Q: What does HSE06 give for a pair made of a chlorine dopant on a carbon site and a vanadium dopant on a silicon site in 4H-CSi (4H polytype, charge 0, spin 1, on the quasi-cubic site of C and the quasi-cubic site of Si, about Cs symmetry, nucleus: V with 4 C at 1.98 to 2.46 Å and 1 Cl at 2.35 Å, part of the defect and with the most spin)?
A: The net unpaired spin inside the atomic Voronoi polyhedron is 1.821 electrons, the s-orbital spin population in the atom's PAW sphere is 0.014 electrons, the p contribution to the site's PAW-sphere spin magnetisation is 0.005 electrons and the d contribution to the site's PAW-sphere spin magnetisation is 1.750 electrons.

Task: estimate the harmonic transition-state theory on r2SCAN+rVV10//rev-vdW-DF2 result for the dissociation of adsorbed HCHO into adsorbed HCO and H on the Ru(0001) surface precovered with 1.9 MeCp ligands per nm² (1.59 nm² cell) (remark: the same calculation in rev-vdW-DF2 missed its lab check on clean surfaces' barriers).
Answer: decadic logarithm of the forward rate coefficient in s⁻¹ at 200 °C 11.2, decadic logarithm of the forward rate coefficient in s⁻¹ at 300 °C 11.5 and decadic logarithm of the forward rate coefficient in s⁻¹ at 400 °C 11.7

Task: estimate the ωB97M-V/C-PCM//B3LYP-D4 result for rupture of the Si–O linkage of Si(OH)F2-OSi(OH)3 (a molecular model of SiO2) on attack by HF together with H3PO4 in water (3 further explicit waters, etchant at 1 mol/L, its parts already together, associative path) (remark: this method missed its lab check).
Answer: ΔG‡ at 25 °C (maximum rise in G from the reactants or any prior minimum) 51.3 kJ/mol and common logarithm of the transition-state theory (TST) rate per bond per second with 1 molar pre-associated etchant at 25 °C 3.8

Q: What does r2SCAN give for an O atom (bonded to 2 In and 2 Zn; 2.50 Å from the defect) at an O vacancy (charge +2; the missing O was bonded to 4 Zn; nearest metals Zn at 2.0 Å, Zn at 2.1 Å, Zn at 2.3 Å, Zn at 2.5 Å and Zn at 3.3 Å) in In-Zn-O in the amorphous phase (In:Zn at. ratio 1:5) (remark: such values missed their lab check; a learned potential made the glass; includes a lasting rearrangement of the glass)?
A: The nuclear quadrupole coupling constant C_Q of ¹⁷O is 3.15 MHz and the asymmetry parameter η of the electric field gradient tensor is 0.22.

Task: estimate the PBEsol ΔSCF on r2SCAN+rVV10 geometries result for an O atom (bonded to C, and to Pd of the surface) of intact adsorbed HCOOH on bare Pd(111) surface (coverage 0.95 per nm²) (remark: not checked against measurements).
Answer: O 1s binding energy shift relative to O bonded to C in gas-phase HCOOH (work function of the adsorbate-free surface added) -1.66 eV

Task: estimate the HISS + one-dimensional multiphonon theory with HSE06 coupling result for W on In's site next to interstitial O in InGaZnO4 (space group P2/m) (with its cations ordered, on the In site with 6 O neighbours at a mean 2.19 Å, net spin 1 μB at charge +2 and 0 μB at charge +1, in a metastable form at charge +1) (remark: one charge is never the lowest (negative U); from an extrapolated curve; other routes probably dominate; such values missed their lab check badly, and real capture can be far faster).
Answer: direct MPE hole capture cross section at 300 K (initial charge +1) 1.2e-19 cm²

Task: estimate the r2SCAN result for Al2Pt (space group Fm-3m) (fluorite-type structure, in tension along [221], other stresses relaxed).
Answer: tensile modulus at low strain 130 GPa

Q: What does r2SCAN+rVV10 give for the etch step (*O)3Si(CH3) + HF(g) + H2O(g) → (*O)3SiF + CH4(g) + H2O(g) (HF replacing CH3, with H2O as the proton's relay) on low-cristobalite SiO2(101) with 4.9 Si–CH3 per square nanometre (1.63 nm² cell)?
A: The ν_imag(TS) (lower bound) is 794 cm-1.

Q: What does ωB97M-V/SMD//B3LYP-D4 with 12 explicit outer waters give for the [Cd(C2H5O7P2)(H2O)4]⁻ anion in water (octahedral, singlet, ligand bound by 2 phosphoryl O, protonated at alcohol O and phosphoryl O; ligand, in any protonation state: 1-hydroxyethane-1,1-diphosphonate)?
A: The net IAO charge on the outer-sphere waters is -0.26 e.

Q: What does r2SCAN give for a pair made of a boron dopant on a gallium site and the hydrogen interstitial in AsGa (charge +1, Cs symmetry, local vibrational mode: the 6th highest of 6, a bend or wag of H across its bonds to As and Ga) (remark: the structure may be metastable in r2SCAN)?
A: The kinetic energy distribution (KED) fraction for the H atom in the defect is 0.91, the fractional contribution to the kinetic energy of the mode from one arsenic atom located 1.54 Å from the defect hydrogen is 0.03 and the displacement angle θ relative to ⟨110⟩ (defect H) is 0 degrees.

Task: estimate the PBEsol result for the band of the Hf-O stretch of OH bonded to Al and Hf (one mode per cell) at the reacting site after the step O-H* + AlMe3 → O-AlMe2* + CH4 on hydroxyl-terminated monoclinic HfO2(-111) with 2.3 terminal and 2.3 bridged OH per nm² (1.3 nm² cell) (remark: not checked against measurements; the product may have lower forms; less sure, as it couples to atoms that were held).
Answer: per-cell infrared absorption intensity for light polarized normal to the surface 11 km/mol

Q: What does ωB97M-V/SMD//B3LYP-D4 give for Si-H bond oxidation by peracetic acid (CH3CO3H) together with HF in water, with the Si(SiH3)2(OH)-H cluster representing silicon (3 further explicit waters, etchant at 1 mol/L, its parts already together, multistep oxidation) (remark: this method missed its lab check; in ωB97M-V/SMD it lies below a neighboring minimum, so is no barrier from that side)?
A: The Gibbs free energy difference ΔG at 25 °C of transition state 1 (Si-O formation accompanied by H transfer) with respect to the sum of the isolated reactants is 57.0 kJ/mol.

Q: What does HISS give for N on O's site in amorphous Ga-Zn oxide (Ga:Zn = 1:2) (at an O site originally bonded to Ga at 1.89 Å, Ga at 1.95 Å, Zn at 2.09 Å, Zn at 2.15 Å) (remark: a learned potential made the glass; not checked against measurements, and a related check on crystals missed; a single hole may be bound too weakly; one site in one model; may include the glass's own relaxation)?
A: The effective Hubbard correlation energy U of the defect is -0.33 eV.

Task: estimate the optB88-vdW on rev-vdW-DF2 geometries result for an ordered monolayer of the phosphonic acid C18H39O3P (R-PO(OH)2 → RPO3H* + ½ H2, R = octadecyl) on clean niobium (110) surface (3.72 molecules per nm², 2 per cell) (remark: not checked against measurements).
Answer: energy change per molecule on reaction of the gas with the uncoated surface (negative if energy is released) -5.34 eV

Q: What does r2SCAN+rVV10//rev-vdW-DF2 give for the SiHCl3/CoSi(100) adsorption system (Co/Si-terminated, 4.3 PF3/nm² preadsorbed) (1.17 nm² cell) (remark: the same calculation in rev-vdW-DF2 missed its lab check on clean surfaces; an adsorbed state may be short-lived; the slab's lower magnetic state isn't used)?
A: The surface binding energy of the adsorbate, Eb (negative if bound) is -0.77 eV.

Q: What does r2SCAN with semicore states give for an In atom (bonded to 4 O at 2.03 to 2.20 Å) in amorphous In-Ga oxide (In:Ga = 1:1) (defect-free, quenched sample 6) (remark: such values missed their lab check, which had only other elements; a learned potential made the glass; the sign means little, as η is near 1)?
A: The QCC C_Q for In-115 is 217 MHz.

Task: estimate the r2SCAN+rVV10 on r2SCAN geometries result for an Ti-atom interstitial in amorphous SiCN:H film material with hydrogen concentration of 39 at.% (Fermi level at mid-gap) (remark: not checked against measurements; the glass is a bond-switching model; no lower charge was tried).
Answer: ground-state charge state 0.00 e

Task: estimate the PBEsol on HSE06 geometries result for a pair made of a lanthanum dopant on a hafnium site and an oxygen-site vacancy in zircon-type HfO4Si (charge 0, spin 1/2, about Cs symmetry, nucleus: Hf with 7 O at 2.04 to 2.25 Å, 3.16 Å from the atom with the most spin) (remark: this charge is never the stable one; the isotropic part lacks core polarization).
Answer: Hf-177 isotropic HFCC -0.41 MHz and ¹⁷⁷Hf anisotropic hyperfine parameter b (A∥ = a + 2b) 2.48 MHz

Task: estimate the r2SCAN result for an In atom (bonded to 7 O; 3.72 Å from the defect) at interstitial H (charge +1; as a hydroxyl; nearest metals In at 2.5 Å, In at 2.5 Å, In at 2.7 Å, Ga at 2.7 Å and Ga at 2.7 Å) in amorphous In-Ga oxide (In:Ga = 1:2) (remark: not checked against measurements; a learned potential made the glass; without the cell's charged background, about 0.2 eV higher per unit of positive charge; with the core hole its sign may differ).
Answer: ΔEB(In 1s, initial state) with respect to the pristine-film In average 0.00 eV and ΔEB(In 1s, initial state) with respect to the same site in the defect-free cell 0.02 eV

Q: What does PBEsol on r2SCAN geometries give for vacancy-mediated migration of gallium in NZr (space group Fm-3m) (on N's site, paired with a vacancy of N) (remark: not checked against measurements; activation energies built on it missed their lab check)?
A: The Em (3D) is 3.21 eV and the E_saddle,max (solute hops) − E_min (solute–vacancy pair) is 3.19 eV.

Q: What does r2SCAN+rVV10//rev-vdW-DF2 give for an atom of hydrogen bound to the silicon-terminated (111) face of NiSi2 already covered with 1.7 PF3 units per square nanometer (1.15 nm² cell) (remark: the same calculation in rev-vdW-DF2 missed its lab check on clean surfaces; an adsorbed state may be short-lived)?
A: The ΔE_form, H2(g) reference is -0.45 eV and the adsorption energy difference from the bare surface (positive if weaker) is -0.03 eV.

Task: estimate the PBEsol result for Y/P co-substituted Pca2₁ HfO2 (Y on 6.25% of cation sites, P on 6.25% of cation sites) (stress-free, one quasi-random Hf28Y2P2O64 cell, uniform polarization reversal through the tetragonal structure) (remark: not checked against measurements; the tetragonal structure is distorted).
Answer: activation barrier for ferroelectric switching 32.2 meV per formula unit, reaction energy of polarization switching, E_final − E_initial, without dopant rearrangement -14.9 meV per formula unit and c-axis spontaneous polarization, half the polarization change on switching 39.8 μC/cm2

Q: What does HSE06 give for an yttrium dopant on a silicon site in zinc-blende Si0.5Ge0.5 (an ordered alloy, charge 0, spin 1/2, about Cs symmetry, nucleus: Si with 4 Ge at 2.39 to 2.42 Å and 1 Y at 3.33 Å, 2.39 Å from the atom with the most spin) (remark: sensitive to the k-mesh)?
A: The net unpaired spin inside the atomic Voronoi polyhedron is 0.014 electrons, the s-orbital spin population in the atom's PAW sphere is 0.001 electrons, the p contribution to the site's PAW-sphere spin magnetisation is -0.002 electrons and the d contribution to the site's PAW-sphere spin magnetisation is 0.004 electrons.

Task: estimate the PBEsol (partly with r2SCAN force constants) + T-matrix and Boltzmann transport result for a boron dopant on a gallium site in corundum-type Ga2O3 (charge +4, B relaxed off the site, no free-carrier scattering, 1e20 defects/cm³) (remark: the same calculation in r2SCAN missed its lab check on dopants that give free carriers; the defect's scattering is probably a little low; rough, as an atom is too loosely held to be harmonic).
Answer: average phonon-defect scattering rate at 1.5 THz due to force-constant changes only 340 ns⁻¹, average phonon-defect scattering rate at 2 THz due to force-constant changes only 240 ns⁻¹, average phonon-defect scattering rate at 3 THz due to force-constant changes only 210 ns⁻¹, average phonon-defect scattering rate at 4 THz due to force-constant changes only 170 ns⁻¹, average phonon-defect scattering rate at 6 THz due to force-constant changes only 180 ns⁻¹ and average phonon-defect scattering rate at 8 THz due to force-constant changes only 190 ns⁻¹